First-principles data

| Crystal | Symmetry | Method | Result | expt. |
|---|---|---|---|---|
| MoSBr | F-43m | r2SCAN+rVV10 | ρ_calc 5.60 g/cm^3; E_compound − E_competing phases -44 meV per atom; cohesive energy (E_coh) 4.45 eV atom⁻¹ | - |
| NdIrP | I41md | r2SCAN | ρ_calc 10.23 g/cm^3; E_compound − E_competing phases 48 meV per atom; DOS(EF) 0.57 per eV per atom | - |
| La4CuFe3O12 | P-1 | PBE+U | ρ_calc 6.56 g/cm^3 | - |
| Sr2BC2N2(CN) | P1 | r2SCAN | ρ_calc 2.80 g/cm^3; E_compound − E_competing phases 437 meV per atom; cohesive energy (E_coh) 5.65 eV atom⁻¹ | - |
| HfTaN3 | Pnma | r2SCAN | ρ_calc 11.70 g/cm^3; E_compound − E_competing phases 49 meV per atom; cohesive energy (E_coh) 7.24 eV atom⁻¹ | - |
| P | I4/mmm | r2SCAN+rVV10 | ρ_calc 3.18 g/cm^3; E_compound − E_competing phases 239 meV per atom; cohesive energy (E_coh) 3.31 eV atom⁻¹; DOS(EF) 0.45 per eV per atom | P (P4 molecular solid): density 1.82 g/cm³ (298 K); P (phase not stated): cohesive energy 3.43 eV per atom (0 K) |
| AuCrO2 | R-3m | r2SCAN+U | ρ_calc 9.67 g/cm^3; E_compound − E_competing phases -19 meV per atom | - |
| Ac2TeSeF2 | P4/nmm | r2SCAN+rVV10 | ρ_calc 8.08 g/cm^3; E_compound − E_competing phases 41 meV per atom; cohesive energy (E_coh) 5.72 eV atom⁻¹ | - |
| Cs2ReO2F4 | C2/m | r2SCAN | ρ_calc 5.45 g/cm^3; E_compound − E_competing phases 67 meV per atom; cohesive energy (E_coh) 4.54 eV atom⁻¹ | - |
| K6Si2O7 | P21/c | r2SCAN+rVV10 | ρ_calc 2.74 g/cm^3; E_compound − E_competing phases 16 meV per atom; cohesive energy (E_coh) 4.74 eV atom⁻¹ | - |
| Al3CrO6 | R3 | r2SCAN+U | ρ_calc 4.31 g/cm^3; E_compound − E_competing phases 16 meV per atom | - |
| Ag6Mg3F10 | Cmmm | r2SCAN | ρ_calc 5.87 g/cm^3; E_compound − E_competing phases 83 meV per atom; cohesive energy (E_coh) 3.89 eV atom⁻¹; DOS(EF) 0.06 per eV per atom | - |